{"compound": "Au₂ThRb₂Se₄", "space_group": "C2/m, monoclinic", "method": "r²SCAN+SOC", "calculated E_gap [eV]": 1.30}
{"compound": "AlGaInAs₃", "space_group": "P3m1, trigonal", "system": "+1.5% uniaxial strain along [0001]", "method": "DFT-HSE06", "calculated E_gap [eV]": 0.93}
{"compound": "MoCl₆", "space_group": "R-3, rhombohedral", "system": "at 8 GPa", "method": "DFT-HSE06", "calculated E_gap [eV]": 1.26}
{"compound": "Zr₂SrKO₆", "space_group": "P4/mmm, tetragonal", "method": "DFT-HSE06", "calculated E_gap [eV]": 0.00}
{"compound": "CuPt-type In₀.₅Ga₀.₅P", "method": "DFT-PBEsol", "calculated E_gap [eV]": 0.66, "experiment": "band gap 1.85 eV (CuPt-ordered, 298 K, ordered alloy, smallest gap observed)"}
{"compound": "Al₄CO₄ (aluminum tetraoxycarbide)", "space_group": "Cmc2₁, orthorhombic", "system": "+2% uniaxial strain along [010]", "method": "LMBJ", "calculated E_gap [eV]": 5.76}
{"compound": "Al₂MgTe₄", "space_group": "I422, tetragonal", "method": "DFT-HSE06", "calculated E_gap [eV]": 0.28}
{"compound": "NaLuS2", "space_group": "R-3m", "system": "+3% biaxial strain in the (0001) plane", "method": "DD-RSH-CAM", "calculated E_gap [eV]": 4.20}
{"compound": "L12 Mn₃Ge", "space_group": "Pm-3m, cubic", "system": "+2.4% uniaxial strain along [001]", "method": "DFT-HSE06", "calculated E_gap [eV]": 0.00, "experiment": "unstrained Mn3Ge (phase not stated): band gap 0 eV (a metal, no gap)"}
{"compound": "LiSr₂O₂Br", "space_group": "R-3m, rhombohedral", "method": "DFT-HSE06", "calculated E_gap [eV]": 4.37}
{"compound": "Lu3HfPd4", "space_group": "Cm", "system": "+1.6% uniaxial strain along [001]", "method": "DFT-r2SCAN", "calculated E_gap [eV]": 0.00}
{"compound": "Sr₄BaN₂S₂", "space_group": "C2/m, monoclinic", "method": "PBEsol+D3", "calculated E_gap [eV]": 0.83}
{"compound": "ZrAgZnIn", "space_group": "P4mm", "method": "DFT-HSE06", "calculated E_gap [eV]": 0.00}
{"compound": "Ga₃In₃P₄Sb₂", "space_group": "P3m1, trigonal", "system": "+3% shear strain between [11-20] and [1-100]", "method": "DFT-PBEsol", "calculated E_gap [eV]": 0.00}
{"compound": "ScNiAs", "space_group": "F-43m", "system": "-0.5% biaxial strain in the (001) plane", "method": "r²SCAN0", "calculated E_gap [eV]": 1.40}
{"compound": "Sn₄SSe₂Te", "space_group": "R3m, rhombohedral", "method": "DFT-r2SCAN", "calculated E_gap [eV]": 0.28}